HISS predicts that a substitutional nitrogen impurity (N_O) in amorphous Ga2O3 (at an O site originally bonded to Ga at 1.83 Å, Ga at 1.90 Å, Ga at 1.93 Å, Fermi level at the conduction band minimum, against ½N2 and ½O2) (remark: a learned potential made the glass; not checked against measurements, and a related check on crystals missed; one site in one model) has a formation energy (charge +1) of 6.87 eV and a formation energy (charge -1) of 2.95 eV.

RPBE//rev-vdW-DF2 predicts that CH3CH(CH3)O on the (111) surface of copper (remark: the same calculation in rev-vdW-DF2 missed its lab check) has a formation energy (against CH4(g), H2O(g) and H2(g)) of 3.09 eV.

DD-PBE0 predicts that substitutional N at the O site in a-InGaZnO with In:Ga:Zn = 4:1:1 (mean over sites, Fermi level at the conduction band minimum, against ½N2 and ½O2) (remark: a learned potential made the glass; not checked against measurements, and a related check on crystals missed; a single hole may be bound too weakly) has a formation energy (charge 0) of 4.78 eV.

HISS predicts that N on O's site in amorphous Ga-Zn oxide (Ga:Zn = 1:2) (at an O site originally bonded to Ga at 1.82 Å, Zn at 1.92 Å, Zn at 1.99 Å, Fermi level at the conduction band minimum, against ½N2 and ½O2) (remark: a learned potential made the glass; not checked against measurements, and a related check on crystals missed; one site in one model) has a formation energy (charge +1) of 6.92 eV and a formation energy (charge -1) of 3.57 eV.

r²SCAN gives a Si vacancy near the interface of Si3N4 on Si(001) (9.3 Å into the Si from interface 2, at a site bonded to 4 Si, Fermi level at the VBM of Si, against Si) (remark: one site in one model; a nearby site is lower; a lower state of another sort isn't counted; the defect moves or rebonds away from this site; not checked against measurements) a formation energy (charge -1) of 4.43 eV.

r²SCAN predicts that interstitial Cl in a-InGaZnO4 cooled at a rate of 3 K ps⁻¹ (at a site where it rests at charge -1 as a chloride ion, with Cl bonded to Ga at 2.47 Å, In at 2.55 Å, Zn at 2.75 Å, Fermi level at the conduction band minimum, against ½Cl2) (remark: a learned potential made the glass; not checked against measurements; one site in one model; includes a lasting rearrangement of the glass) has a formation energy (charge -1) of -0.78 eV.

HSE predicts that interstitial H near Si3N4-covered polar faces of GaN (2.5 Å into the amorphous Si3N4 from interface 2, the N face, (000-1), of GaN against Si3N4, bonded to 1 N at charge +1, bonded to 1 Si at charge -1, Fermi level at the VBM of GaN, against H2 molecules) (remark: one site in one model; its depth differs with its charge; not checked against measurements) has a formation energy (charge -1) of 3.06 eV.

r2SCAN+rVV10//rev-vdW-DF2 predicts that C2H5 adsorbed on Al-terminated γ-TiAl(110) (remark: the same calculation in rev-vdW-DF2 missed its lab check; the slab's lower magnetic state isn't used) has a formation energy (against CH4(g) and H2(g)) of 1.42 eV.